According to r2SCAN+rVV10, In₂GaAlSiTe₄ in P3̄m1 has a lattice thermal conductivity in its best direction at 300 K by the Boltzmann equation in r2SCAN of 10.02 W/(m K).

At the DFT (r2SCAN) level, NiPd3O8 in C2/m shows a lattice thermal conductivity in its best direction at 300 K by the Boltzmann equation in r2SCAN of 67.85 W/(m K) and a rise in the lattice thermal conductivity in r2SCAN at 300 K with one isotope of each element of 7.2 %.

At the DFT (r2SCAN) level, NaSrLaZn3O6 in P212121 (temperature: 300) shows a lattice thermal conductivity in its best direction at 300 K by the Boltzmann equation in r2SCAN of 2.74 W/(m K), a mean lattice thermal conductivity with one isotope of each element at 300 K by the Boltzmann equation in r2SCAN of 2.45 W/(m K), a share of the heat-carrying phonons' scattering that is by four-phonon collisions at 300 K by the Boltzmann equation in r2SCAN of 7.5 %, a free path beyond which half of the heat is carried at 300 K by the Boltzmann equation in r2SCAN of 22.2 nm, a lattice thermal conductivity along a at 300 K by the Boltzmann equation in r2SCAN of 2.74 W/(m K) and a lattice thermal conductivity along b at 300 K by the Boltzmann equation in r2SCAN of 2.59 W/(m K).

At the DFT (r2SCAN) level, K₃Na₂AlGe₂S₈ in C2 shows a lattice thermal conductivity in its best direction at 300 K by the Boltzmann equation in r2SCAN of 1.23 W/(m K).

According to DFT (r2SCAN), Na2GaAlSn4 in P21 (temperature: 300) has a lattice thermal conductivity in its best direction at 300 K by the Boltzmann equation in r2SCAN of 1.35 W/(m K), a mean lattice thermal conductivity with one isotope of each element at 300 K by the Boltzmann equation in r2SCAN of 1.19 W/(m K), a share of the heat-carrying phonons' scattering that is by four-phonon collisions at 300 K by the Boltzmann equation in r2SCAN of 10.6 %, a free path beyond which half of the heat is carried at 300 K by the Boltzmann equation in r2SCAN of 47.4 nm, a lattice thermal conductivity along a at 300 K by the Boltzmann equation in r2SCAN of 1.03 W/(m K) and a lattice thermal conductivity along b at 300 K by the Boltzmann equation in r2SCAN of 1.35 W/(m K).

According to DFT (r2SCAN), CdTe₂ in Pa3̄ (temperature: 300) has a lattice thermal conductivity in its best direction at 300 K by the Boltzmann equation in r2SCAN of 0.71 W/(m K), a mean lattice thermal conductivity with one isotope of each element at 300 K by the Boltzmann equation in r2SCAN of 0.71 W/(m K), a share of the heat-carrying phonons' scattering that is by four-phonon collisions at 300 K by the Boltzmann equation in r2SCAN of 14.0 %, a free path beyond which half of the heat is carried at 300 K by the Boltzmann equation in r2SCAN of 13.6 nm, a lattice thermal conductivity along a at 300 K by the Boltzmann equation in r2SCAN of 0.71 W/(m K) and a lattice thermal conductivity along b at 300 K by the Boltzmann equation in r2SCAN of 0.71 W/(m K).

At the DFT (r2SCAN) level, Cu₂HgSiTe₄ in Pmn2₁ shows a lattice thermal conductivity in its best direction at 300 K by the Boltzmann equation in r2SCAN of 2.46 W/(m K).

According to DFT (r2SCAN), GaAl₄N₅ in R3m (temperature: 300, grain: 20) has a lattice thermal conductivity in its best direction at 300 K by the Boltzmann equation in r2SCAN of 168.05 W/(m K), a mean lattice thermal conductivity with one isotope of each element at 300 K by the Boltzmann equation in r2SCAN of 137.38 W/(m K), a share of the heat-carrying phonons' scattering that is by four-phonon collisions at 300 K by the Boltzmann equation in r2SCAN of 2.0 %, a free path beyond which half of the heat is carried at 300 K by the Boltzmann equation in r2SCAN of 129.9 nm, a lattice thermal conductivity along a at 300 K by the Boltzmann equation in r2SCAN of 168.05 W/(m K) and a lattice thermal conductivity along b at 300 K by the Boltzmann equation in r2SCAN of 168.05 W/(m K).